Formula  Space group  System  Functional  Remark  Result  experiment
2H-CuCrO$_{2}$  -  -  TM  -  net magnetic moment μ 0.75 Bohr magnetons per atom  -
La$_{5}$Cd$_{2}$Sn  I4/mcm  -  hybrid DFT (HSE06)  -  cell volume per atom 32.8 A^3/atom  -
C$_{3}$Si$_{5}$  Pmm2  -  r²SCAN+rVV10  doubtful: it includes the strain energy of another functional's geometry  ΔH$_{f}$ 0.49 eV atom⁻¹  -
NbMoAl$_{6}$  P4/mmm  -1.5% [001] uniaxial strain  HSEsol  -  calculated energy gap 0.00 eV  -
CoFe$_{7}$  Fm$\bar{3}$m  -  DFT (r2SCAN)  doubtful  ΔH$_{f}$ 0.08 eV atom⁻¹  -
Sc4IrAg2Zn  R-3m  at 8 GPa  hybrid DFT (HSE06)  -  cell volume per atom 17.6 A^3/atom  -
LaMn$_{2}$Sn$_{2}$  I4/mmm  -  DFT (r2SCAN)  not the ground state  cell volume per atom 24.2 A^3/atom  -
In$_{3}$BP$_{2}$As$_{2}$  Cmm2  -  DFT (r2SCAN)  -  cell volume per atom 22.8 A^3/atom  -
AuPTe  Cm  -  DFT (r2SCAN)  doubtful: it relaxed to a cell whose proportions differ from the given one's by over 8%  calculated energy gap 0.00 eV  -
RuFe$_{2}$Al$_{3}$  P4/mmm  -  r²SCAN+SOC  -  calculated energy gap 0.00 eV  -
TiV$_{2}$Ge$_{2}$  P4/mbm  -  PET-MAD-S 1.6 (machine-learned potential)  -  elastic stiffness coefficient c$_{44}$ 93.21 GPa; Poisson's ratio ν$_{H}$ in the Hill approximation 0.255; polycrystalline longitudinal elastic wave velocity v$_{l}$ 6.168 km/s; aggregate shear-wave velocity V$_{S}$ 3.535 km/s; Debye temperature from elastic constants 478.2 K  -
FeV$_{2}$S$_{4}$  C2/m  -  RPA@PBEsol  doubtful: it includes the strain energy of another functional's geometry  ΔH$_{f}$ -0.96 eV atom⁻¹  -
Fe$_{5}$PtNi$_{6}$  Immm  -  DFT (r2SCAN)  -  density of states within about 0.4 eV of the Fermi energy 0.557 states/eV per atom; spin polarization near the Fermi level -50.64 %; max. atomic spin moment m$_{s}$ 3.015 Bohr magnetons  -
Cd$_{2}$SnSSe$_{2}$  P$\bar{3}$m1  -  DFT (r2SCAN)  -  density of states within about 0.2 eV of the Fermi energy 0.069 states/eV per atom  -
Ru$_{3}$Ge  Pm$\bar{3}$m  -  DFT (PBEsol)  -  density of states within about 0.2 eV of the Fermi energy 1.741 states/eV per atom; average v$_{F}$ 2.495 10⁵ m/s; spin polarization near the Fermi level -4.33 %; Hill-averaged shear modulus G$_{H}$ 21.79 GPa; Young's modulus (Voigt–Reuss–Hill average) 63.68 GPa; elastic stiffness coefficient c$_{11}$ 282.5 GPa  -
WS$_{2}$  R$\bar{3}$m  -  HSE06+D3(BJ)  -  elastic stiffness coefficient c$_{13}$ 19.19 GPa; elastic stiffness coefficient c$_{33}$ 94.23 GPa; elastic stiffness coefficient c$_{44}$ 35.33 GPa; Poisson's ratio ν$_{H}$ in the Hill approximation 0.128  -
NbZnGa  P6$_{3}$/mmc  -  PET-OMat-S (machine-learned potential)  -  B$_{0}$ 132 GPa  -
In2SnS  Pmn21  -  hybrid DFT (HSE06)  doubtful: it includes the strain energy of another functional's geometry  ΔH$_{f}$ -0.21 eV atom⁻¹  -
CsInSe$_{2}$  C2/c  -  hybrid DFT (HSE06)  -  CBM effective mass 0.28 m₀  -
Pt3Ni4Cu  I4/mmm  -  HISS  -  net magnetic moment μ 0.51 Bohr magnetons per atom  -
tetragonal URh₂Si₂  P4/nmm, #129  -  DFT (PBEsol)  -  elastic stiffness coefficient c$_{12}$ 143.7 GPa; elastic stiffness coefficient c$_{13}$ 157.5 GPa; elastic stiffness coefficient c$_{33}$ 279.5 GPa; elastic stiffness coefficient c$_{44}$ 64.25 GPa; Poisson's ratio ν$_{H}$ in the Hill approximation 0.354; polycrystalline longitudinal elastic wave velocity v$_{l}$ 5.116 km/s  -
face-centered cubic Ar  -  -  r²SCAN+D3(BJ)  -  CBM effective mass 0.57 m₀  electron mass = 0.5 m_e (solid, from Wannier series of Xe impurity, impurity exciton spectra)
IrAl$_{2}$  Fm$\bar{3}$m  -  DFT (PBEsol)  -  cell volume per atom 16.6 A^3/atom  -
Li$_{2}$InGaSe$_{2}$Te$_{2}$  P1  -  DFT (r2SCAN)  doubtful: it includes the strain energy of another functional's geometry  ΔH$_{f}$ -0.86 eV atom⁻¹  -
BaRuNi$_{3}$O$_{8}$  R$\bar{3}$m  -  DFT (PBEsol)  -  density of states within about 0.4 eV of the Fermi energy 0.738 states/eV per atom; spin polarization near the Fermi level 20.96 %; max. atomic spin moment m$_{s}$ 0.227 Bohr magnetons  -
H$_{6}$MnO$_{3}$F$_{3}$  R3m  -  DFT (PBEsol)  -  mean nearest-neighbour (NN) spacing 1.200 Å; average Mn-site bond length (6 nearest neighbors) 1.959 Å  -
La$_{2}$NiLiSi$_{4}$  Amm2  -  DFT (r2SCAN)  -  ΔH$_{f}$ -0.71 eV atom⁻¹  -
Mn$_{6}$FeGaO$_{2}$  Fm$\bar{3}$m  -  PET-OMat-S (machine-learned potential)  -  polycrystalline longitudinal elastic wave velocity v$_{l}$ 4.752 km/s; aggregate shear-wave velocity V$_{S}$ 2.660 km/s; Debye temperature from elastic constants 348.7 K  -
C$_{2}$CuN$_{2}$Se$_{2}$  C2/m  -  r²SCAN+D3(BJ)  -  lattice parameter a 12.14 Å; lattice parameter b 3.538 Å; cell parameter along the c axis 5.794 Å; calculated density 3.668 g/cc; mean nearest-neighbour (NN) spacing 1.537 Å; lattice parameter β (conventional cell) 95.80 deg  -
Ga$_{4}$Se$_{3}$S  Cm  Cm ordering, 44% unlike pairs  HSE06+D3  -  energy difference ΔE with respect to the Cm arrangement having 39% dissimilar-atom pairs -1.360 meV atom⁻¹  -
Sc4CoAg3  P4/mmm  +3.6% uniaxial strain along [001]  PET-OMat-S (machine-learned potential)  -  energy relative to the unstrained structure 3.428 meV atom⁻¹; σ (uniaxial, tension positive) 1.480 GPa  -
MoPtSi  Cmmm  -  PBEsol+DMFT  -  largest long-lived d-shell local moment in the paramagnetic state 0.143 Bohr magnetons; largest instantaneous d-shell magnetic moment 1.752 Bohr magnetons; m*/m$_{band}$ 1.084  -